Calculated properties

When monoclinic Al4Ga3Zn2 in C2/m is calculated with r2SCAN, the 3d-projected local density of states at the Fermi level per eV per zinc atom is 0.014, the 4s-projected local density of states at the Fermi level per eV per gallium atom is 0.11, the 4p-projected local density of states at the Fermi level per eV per gallium atom is 0.26 and the 3p-projected local density of states at the Fermi level per eV per aluminum atom is 0.24.
When orthorhombic AgAuLaY in Amm2 is calculated with r2SCAN, the 5d-projected local density of states at the Fermi level per eV per lanthanum atom is 1.01, the 4f-projected local density of states at the Fermi level per eV per lanthanum atom is 0.13, the 4d-projected local density of states at the Fermi level per eV per yttrium atom is 0.92, the 4d-projected local density of states at the Fermi level per eV per silver atom is 0.033 and the 5d-projected local density of states at the Fermi level per eV per gold atom is 0.041.
When Sc2Ni21B6 in Fm-3m is calculated with r2SCAN, the 3d-projected local density of states at the Fermi level per eV per scandium atom is 0.20, the 3d-projected local density of states at the Fermi level per eV per nickel atom is 0.57 and the 2p-projected local density of states at the Fermi level per eV per boron atom is 0.18.
When trigonal Ba3BiO9Ru2 in P-3m1 is calculated with r2SCAN, the 5d-projected local density of states at the Fermi level per eV per barium atom is 0.035, the 6s-projected local density of states at the Fermi level per eV per bismuth atom is 0.002, the 6p-projected local density of states at the Fermi level per eV per bismuth atom is 0.014, the 4d-projected local density of states at the Fermi level per eV per ruthenium atom is 1.01 and the 2p-projected local density of states at the Fermi level per eV per oxygen atom is 0.090.
We ran r2SCAN on rhombohedral AgAl12Ga6 in R-3 and found that its 4d-projected local density of states at the Fermi level per eV per silver atom is 0.088, its 4s-projected local density of states at the Fermi level per eV per gallium atom is 0.097, its 4p-projected local density of states at the Fermi level per eV per gallium atom is 0.29 and its 3p-projected local density of states at the Fermi level per eV per aluminum atom is 0.23.
When tetragonal As4Ca2Cu3Zn in P-4m2 is calculated with r2SCAN, the 3d-projected local density of states at the Fermi level per eV per calcium atom is 0.072, the 3d-projected local density of states at the Fermi level per eV per copper atom is 0.069, the 3d-projected local density of states at the Fermi level per eV per zinc atom is 0.002, the 4s-projected local density of states at the Fermi level per eV per arsenic atom is 0.021 and the 4p-projected local density of states at the Fermi level per eV per arsenic atom is 0.18.
We ran r2SCAN on orthorhombic Au8CrIn2 in Immm and found that its 3d-projected local density of states at the Fermi level per eV per chromium atom is 0.55, its 5d-projected local density of states at the Fermi level per eV per gold atom is 0.083, its 5s-projected local density of states at the Fermi level per eV per indium atom is 0.15 and its 5p-projected local density of states at the Fermi level per eV per indium atom is 0.38.
When monoclinic Ba2La3S6 in C2/m is calculated with r2SCAN+rVV10, the 5d-projected local density of states at the Fermi level per eV per barium atom is 0.47, the 5d-projected local density of states at the Fermi level per eV per lanthanum atom is 0.61, the 4f-projected local density of states at the Fermi level per eV per lanthanum atom is 0.069 and the 3p-projected local density of states at the Fermi level per eV per sulfur atom is 0.037.
When ScMgAu2Al2 in P-3m1 is calculated with r2SCAN, the 3d-projected local density of states at the Fermi level per eV per scandium atom is 0.89, the 5d-projected local density of states at the Fermi level per eV per gold atom is 0.089 and the 3p-projected local density of states at the Fermi level per eV per aluminum atom is 0.38.
When orthorhombic Ge2LiSm in Pnma is calculated with r2SCAN, the 5d-projected local density of states at the Fermi level per eV per samarium atom is 0.69, the 4s-projected local density of states at the Fermi level per eV per germanium atom is 0.024 and the 4p-projected local density of states at the Fermi level per eV per germanium atom is 0.22.
We ran r2SCAN on V4GaC2Sb in P-6m2 and found that its 3d-projected local density of states at the Fermi level per eV per vanadium atom is 0.86, its 4s-projected local density of states at the Fermi level per eV per gallium atom is 0.024, its 4p-projected local density of states at the Fermi level per eV per gallium atom is 0.15, its 2p-projected local density of states at the Fermi level per eV per carbon atom is 0.068, its 5s-projected local density of states at the Fermi level per eV per antimony atom is 0.049 and its 5p-projected local density of states at the Fermi level per eV per antimony atom is 0.25.
When tetragonal CuPd3Zn12 in P4/mmm is calculated with r2SCAN, the 4d-projected local density of states at the Fermi level per eV per palladium atom is 0.15, the 3d-projected local density of states at the Fermi level per eV per copper atom is 0.064 and the 3d-projected local density of states at the Fermi level per eV per zinc atom is 0.007.